YInSe3 [R3c, #161], neutral Y-site vacancy, 30-site supercell
functional: HSE
average outward breathing displacement of the defect's nearest neighbours: 0.023 angstrom
max. displacement of host atoms: 2.173 angstrom

RbCaCl3 [R3c, #161], neutral Rb-site vacancy, 30-atom host supercell, chemical potentials taken from the elemental phases
functional: GGA-PBEsol
ΔE_f: 5.42 eV

EuCuGa3 [I4mm], Si substituting for Ga (5-fold site), 1 in 15
functional: r²SCAN
remark: not the ground state
density of electronic states g(E) within roughly 0.4 eV on either side of the Fermi level: 1.275 states/eV per atom
spin polarization near the Fermi level: 74.81 %
total spin moment per cell: 34.4 μ_B
maximum local spin moment: 6.792 μ_B

CsLaTe2 [R3m], (11-20) surface, 9.3 Å film
functional: GGA-PBEsol
γ_surf: 0.42 J/m^2

TaWS2Se2 [P3m1], neutral S-on-Se antisite (next to 3 W), 24-atom cell, from the pure elements
functional: LDA
ΔE_f: -0.81 eV

ZrO2 [P42/nmc, #137], Zr-site Ru, site fraction 1/16
functional: r²SCAN+D3(BJ)-ATM
ΔE_sub: 9.13 eV

BaTa2O6 [C2/m, #12]
functional: r²SCAN
remark: doubtful
hole eff. mass (directional harmonic avg.): 1.321 mₑ

Y2Sb [P4/nmm], (001) surface, 8.4 Å film
functional: r²SCAN+SOC
density of electronic states g(E) within roughly 0.2 eV on either side of the Fermi level: 0.849 states/eV per atom

NbNiSi [P4/nmm, #129]
functional: r²SCAN
a-axis length: 3.552 angstrom
c-axis length: 6.411 angstrom
theoretical density: 7.378 g/cm^3
mean distance to the closest neighbouring atom: 2.414 angstrom
minimum interatomic distance: 2.297 angstrom

Sc3Fe8Ga [Cm, #8], Fe-site Co (site 1 of 4), site fraction 1/24
functional: r²SCAN+rVV10
density of electronic states g(E) within roughly 0.4 eV on either side of the Fermi level: 0.696 states/eV per atom
spin polarization near the Fermi level: -35.89 %
total spin moment per cell: 47.19 μ_B
maximum local spin moment: 2.567 μ_B

Zr3Ti2Al3 [C2]
functional: MACE-MPA-0 (machine-learned potential)
ΔE_f: -0.31 eV/atom

Na2ZnSiSe4 [I-4, #82], (100) facet, t_film = 16.6 Å
functional: vdW-DF3-opt1
calculated smallest valence-to-conduction band gap at the same k-point: 2.163 eV

In7PdSb8 [Cm], close pair
functional: MACE-MPA-0+D3(BJ) (machine-learned potential)
pair interaction energy (negative = attractive): 0.127 eV

La2Au4AgGe3 [P-4m2, #115], neutral Ag-on-Au antisite defect (site 3 of 3), 30-atom host supercell, chemical potentials taken from the elemental phases
functional: HSE
remark: doubtful: it includes the strain energy of another functional's geometry
ΔE_f: 0.66 eV

SrCoNi2 [R-3m, #166], (11-20) facet, t_film = 4.0 Å
functional: PBEsol+SOC
density of electronic states g(E) within roughly 0.2 eV on either side of the Fermi level: 1.621 states/eV per atom
maximum local spin moment: 1.770 μ_B
maximum absolute m_orb over all atomic sites: 0.160 μ_B

MgZrPdZn [F-43m, #216]
functional: GGA-PBEsol
remark: without LO-TO splitting
highest Γ-point phonon frequency: 263 cm⁻¹

Ba2IrAuGe [P4/nmm], (110) surface, 6.5 Å film
functional: LDA
remark: doubtful: it includes the strain energy of another functional's geometry
γ_surf: 0.87 J/m^2

Rb2PdH4 [I4/mmm, #139], Rb-site Ba, site fraction 1/8
functional: optB88-vdW
remark: doubtful
total spin moment per cell: 0.000 μ_B
maximum local spin moment: 0.000 μ_B

AuAl [Pnma, #62], (010) facet, t_film = 5.3 Å
functional: GGA-PBEsol
γ_surf: 1.21 J/m^2

Co3AgCu3 [R3m], (11-20) surface, 3.8 Å film
functional: r²SCAN
electron work function: 4.31 eV

KLiZnO2 [C2/m, #12], (110) facet, t_film = 9.4 Å
functional: HSE
calculated electronic band gap: 3.06 eV

BaBePH [P3m1, #156]
functional: PET-MAD-S 1.6 (machine-learned potential)
ΔE_f: -0.81 eV/atom

Sc2SiSe [R-3m], (11-20) surface, 7.6 Å film
functional: BEEF-vdW
electron work function: 4.24 eV

SnGeSi10 [P3m1], Al substituting for Si (site 9 of 10), 1 in 40
functional: BEEF-vdW
calculated energy gap between occupied and unoccupied states: 0.000 eV

Hf2ZrCN2 [C2/m, #12]
functional: OFR2
density of electronic states g(E) within roughly 0.4 eV on either side of the Fermi level: 0.260 states/eV per atom

La2Ir3CoSi4 [P-4m2, #115], neutral Si-on-Ir antisite defect (site 1 of 3), 30-atom host supercell, chemical potentials taken from the elemental phases
functional: r²SCAN
ΔE_f: 2.04 eV

InAuNiSn [C2/m, #12], (010) facet, t_film = 6.2 Å
functional: MACE-MPA-0 (machine-learned potential)
γ_surf: 0.79 J/m^2

WC-type ZrSe [P-6m2], neutral O interstitial, 54-atom cell
functional: r²SCAN+rVV10
density of electronic states g(E) within roughly 0.4 eV on either side of the Fermi level: 0.148 states/eV per atom

MgLa2Pt2Al3 [Cm, #8], (010) facet, t_film = 8.7 Å
functional: HSE
electron work function: 3.76 eV

LaPtAs [P-6m2, #187]
functional: rSCAN
density of electronic states g(E) within roughly 0.4 eV on either side of the Fermi level: 0.327 states/eV per atom

Mg3RhAg2 [P-3m1, #164], (10-10) facet, t_film = 7.8 Å
functional: HSE
remark: doubtful
density of electronic states g(E) within roughly 0.2 eV on either side of the Fermi level: 0.297 states/eV per atom

MnCoPtGa, (110) film, about 8 Å thick
functional: LDA
net spin moment: 1.14 μ_B/atom